DFT results

Formula & Space group & System & measured & Theory & Remark & Electron affinity [eV] \\
\hline
Na₃CoO₂ & P4₂/mnm, #136 & (1 0 0) surface, 9.3 Å thick film & - & hybrid DFT (HSE06) & - & 1.6 \\
Y₆NiBr₁₀ & P1̄, #2 & (0 1 0) surface, 8.1 Å thick film & - & PBEsol+U & - & 3.5 \\
B4CO4 & I-4 & (110) surface, 4.0 Å film & - & hybrid DFT (HSE06) & - & 3.4 \\
ZnIn₂S₄ & - & two-dimensional (2D) nanosheet & - & N12 & doubtful & 4.0 \\
tetragonal BaWO₄ & - & (0 0 1) surface, 9.4 Å thick film & - & DFT-LDA & - & 2.8 \\
NiAs-type AlP & - & (112̄0) surface, 7.2 Å thick film & - & r2SCAN+D4 & - & 5.9 \\
SrHN & Cmcm, #63 & (0 1 0) surface, 12.6 Å thick film & - & HISS & - & 1.0 \\
HfSn₂S₃Se₃ & R3, #146 & two-dimensional (2D) nanosheet, 2-layer & - & rVV10 & doubtful & 5.8 \\
La₃Ti₂N₆ & - & (101) thin film, thickness t ≈ 8 Å (ordered-cell indices), V substitution at the outermost Ti sites & - & DFT (r2SCAN) & - & 3.2 \\
Cd₂ZnSe₃ & - & (110) thin film, approximately 8 Å in thickness, {21-30}-oriented with respect to the parent hexagonal axes & - & vdW-DF2 & - & 4.6 \\
AlVO₄ & Cmcm, #63 & (1 1 0) surface, 9.1 Å thick film & - & DFT (r2SCAN) & - & 6.7 \\
MgCdZnSe₃ & P6₃mc, #186 & (101̄0) surface, 10.8 Å thick film & - & DFT-LDA & - & 4.4 \\
SrMg₂P₂ & P3̄m1, #164 & (112̄0) surface, 12.8 Å thick film & - & LAK & - & 2.3 \\
NaSe & P63/mmc & (11-20) surface, 9.3 Å film & - & HISS & - & 2.9 \\
BaTiO₃ & C2/c, #15 & (1 1 0) surface, 15.1 Å thick film & BaTiO3 (P4mm): electron affinity 3.82 eV & DFT (PBEsol) & - & 2.0 \\
H₂P₂ZrO₆ & P3̄, #147 & two-dimensional (2D) nanosheet, 1 monolayer & - & HISS & - & 1.1 \\